DFT results

## Ga in place of one Si atom 4.6 Å below the Si-terminated NiSi2(111) surface
r2SCAN+rVV10 on rescaled rev-vdW-DF2 geometries results
remark: the same calculation in rev-vdW-DF2 missed its lab check on pure metals
E_subst for Ga replacing Si, with μ(Ga) = E(GaH3, gas) − (3/2)E(H2, gas) and μ(Si) = E(solid Si) per atom: -1.86 eV

## Hf in place of one Si atom 1.5 Å below the Si-terminated IrSi(011) surface, axes b < a < c
rev-vdW-DF2 results
remark: this method missed its lab check on pure metals; a whole plane shifted sideways, so it may depend on the slab's size
substitution energy E_sub (Hf on the Si site, elemental solid reference states): 0.42 eV